Simulation summary

RuTa2 in No. 164, Ta-site Nb (NbTa) (next to 5 Ru and 3 Ta), substitution level 1/24; DFT (r2SCAN); substitution energy: 0.17 eV
RhNb in No. 123, Nb-site Co (CoNb), substitution level 1/16; hybrid DFT (HSE06) (remark: doubtful); substitution energy: 0.47 eV
Mg4YCu in Cmmm, Ca substituting for Mg (site 6 of 6), 1 in 32; DFT (r2SCAN); substitution energy: 0.36 eV
ordered Hf0.5Ti1.5Al in No. 164, Al-site Ga (GaAl), substitution level 1/12; DFT (r2SCAN); substitution energy: -0.26 eV